## otherwise H-covered Si(001)-2×1, reaction SiH4(g) → SiH3* + H* (dissociative adsorption) at the two atoms of one dimer (bare Si and bare Si), 2.36 nm² cell
HSE06-D3(BJ)//r2SCAN+rVV10 with a CCSD(T) cluster correction results
remark: not checked against measurements
adsorption energy before reaction (negative if bound): -0.24 eV
reaction energy (from the separated reactants to the product): -2.33 eV

## α-cristobalite SiO2(101) terminated by 4.9 non-geminal single silanol groups per nm², reaction O-SiMe3* + HfCl4 → O-HfCl3* + SiMe3Cl (inhibitor's displacement; following O-H* + SiMe3(NMe2) → O-SiMe3* + HNMe2; the grafted Si is bonded to one O of the surface), lateral cell area of 1.63 nm²
ωB97M-V//r2SCAN+rVV10 results
remark: not checked against measurements
adsorption energy before reaction (negative if bound): -1.17 eV
reaction energy (from the separated reactants to the separated products): -0.32 eV
reaction energy (from the separated reactants to the separated products, at the best site found): -0.39 eV
reaction energy (from the separated reactants to the adsorbed products, before desorption): -0.78 eV
desorption energy of the gaseous product: 0.46 eV